compound & symmetry & case & method & remark & defect formation energy E^f for a mid-gap Fermi level [eV] \\
\hline
ZnSc$_2$O$_4$ spinel & - & Cl incorporated on the O sublattice, at the allowed chemical potentials that minimize its formation energy & r²SCAN with HSE06 band edges & further charges may be stable & 0.54 \\
Ba$_3$Al(BO$_3$)$_3$ & R-3 & Nd incorporated on the Ba sublattice, at the allowed chemical potentials that minimize its formation energy & r²SCAN with HSE06 band edges & - & 0.38 \\
Ca5MgTe6 & C2/m & Mn on Mg's site, in the growth that favours it most & r²SCAN+rVV10 with HSE06 band edges & - & 0.20 \\
Ca$_3$WO$_6$ & R-3 & Cl incorporated on the O sublattice, 18f (0.03, 0.19, 0.4), growth conditions giving the lowest defect formation energy & r²SCAN with HSE06 band edges & further charges may be stable & 0.22 \\
rhombohedral BaTiO$_3$ & R3m & native Ti interstitial, at the allowed chemical potentials that minimize its formation energy & r²SCAN with HSE06 band edges & further charges may be stable & -0.47 \\
Bi$_2$GeO$_5$ & Cmc2$_1$ & antisite Bi on the Ge sublattice, at the allowed chemical potentials that minimize its formation energy & r²SCAN with HSE06 band edges & - & 1.17 \\
M'-LuTaO$_4$ & P2/c & native Ta interstitial, at the allowed chemical potentials that minimize its formation energy & r²SCAN with HSE06 band edges & - & 1.12 \\
Sr2BiScO6 & P21/c & Sn on Bi's site, in the growth that favours it most & r²SCAN with HSE06 band edges & - & 0.27 \\
K$_2$ZrGe$_2$O$_7$ & C2/c & antisite Zr on the Ge sublattice, at the allowed chemical potentials that minimize its formation energy & r²SCAN with HSE06 band edges & - & 0.89 \\
Rb$_2$NaAl$_6$F$_{21}$ & C2 & vanadium incorporated on the Al sublattice, 4c site at fractional coordinates (0.19, 0.22, 0.31), growth optimized for forming this defect & r²SCAN with HSE06 band edges & By its imaginary polar vibration the perfect crystal would distort at 0 K, and these numbers are for the undistorted form & 0.22 \\
brannerite-type CdV2O6 & C2/m & Cl on O's site, site 4i at 0.33 0 0.87, in the growth that favours it most & r²SCAN with HSE06 band edges & further charges may be stable & 0.29 \\
normal spinel Mg$_2$TiO$_4$ & Fd-3m & native Ti interstitial, at the allowed chemical potentials that minimize its formation energy & r²SCAN with HSE06 band edges & - & 0.60 \\
Ba3Ti2O7 & Fmm2 & Al on Ti's site, in the growth that favours it most & r²SCAN with HSE06 band edges & - & 0.55 \\
α-Si$_3$N$_4$ & - & Nb incorporated on the Si sublattice, 6c site at fractional coordinates (0.08, 0.51, 0), growth optimized for forming this defect & r²SCAN with HSE06 band edges & - & 2.81 \\
Zn$_3$BeS$_4$ & I-42m & native Zn interstitial, at the allowed chemical potentials that minimize its formation energy & r²SCAN with HSE06 band edges & further charges may be stable & 2.54 \\
NaGaO$_2$ & Pna2$_1$ & Mg incorporated on the Ga sublattice, at the allowed chemical potentials that minimize its formation energy & r²SCAN with HSE06 band edges & further charges may be stable & 1.16 \\
Ba3HfF10 & Cmcm & Al on Hf's site, in the growth that favours it most & r²SCAN with HSE06 band edges & further charges may be stable & -0.48 \\
Li$_8$Nb$_2$O$_9$ & P-1 & O vacancy, 2i site at (0.42, 0.36, 0.06), under the growth conditions most favorable for the defect & r²SCAN with HSE06 band edges & further charges may be stable & -1.31 \\
Ta$_2$O$_5$ & Cm & native O interstitial, at the allowed chemical potentials that minimize its formation energy & r²SCAN with HSE06 band edges & further charges may be stable & 0.37 \\
Ba2Bi2O5 & P21/c & interstitial H, in the growth that favours it most & r²SCAN with HSE06 band edges & - & 0.01 \\
WN$_2$ & Fd-3m & Mo incorporated on the W sublattice, chemical potentials set by the host's decomposition products & r²SCAN with HSE06 band edges & - & 0.51 \\
ZrSnF6 & P2/c & Nb on Zr's site, in the growth that favours it most & r²SCAN+rVV10 with HSE06 band edges & - & 0.15 \\
BaIn$_2$O$_4$ & P2$_1$/c & antisite In on the Ba sublattice, 4e (0.25, 0.74, 0.31), under optimal growth conditions for forming this defect & r²SCAN with HSE06 band edges & further charges may be stable & -0.44 \\
BaAgSF & P4/nmm & antisite Ba on the Ag sublattice, at the allowed chemical potentials that minimize its formation energy & r²SCAN with HSE06 band edges & further charges may be stable & 2.30 \\
BaGe$_4$O$_9$ & P321 & native Ba interstitial, at the allowed chemical potentials that minimize its formation energy & r²SCAN with HSE06 band edges & - & 1.19 \\
BaMgF4 & Cmc21 & interstitial F, in the growth that favours it most & r²SCAN with HSE06 band edges & - & -0.39 \\
Sr$_3$TeS$_2$ & Immm & native Te interstitial, at the allowed chemical potentials that minimize its formation energy & r²SCAN+rVV10 with HSE06 band edges & - & 2.24 \\
α-GaF$_3$ & - & Mg incorporated on the Ga sublattice, at the allowed chemical potentials that minimize its formation energy & r²SCAN with HSE06 band edges & further charges may be stable & 0.26 \\
ZnC$_6$H$_2$O$_4$N$_2$·2H$_2$O & P-1 & Cl incorporated on the O sublattice, 2i, frac. coords. 0.44 0.29 0.13, atomic μ fixed by the host's decomposition phases & r²SCAN+rVV10 with HSE06 band edges & further charges may be stable & 0.43 \\
BaV$_8$O$_{21}$ & P-1 & W incorporated on the vanadium sublattice, 2i site at (0.46, 0.18, 0.08), under the growth conditions most favorable for the defect & r²SCAN with HSE06 band edges & further charges may be stable & -0.89 \\
Bi2W2O9 & Pbcn & interstitial Bi, in the growth that favours it most & r²SCAN with HSE06 band edges & - & -0.96 \\
LiNbO3-type LiTaO$_3$ & - & W incorporated on the Ta sublattice, at the allowed chemical potentials that minimize its formation energy & r²SCAN with HSE06 band edges & - & -0.94 \\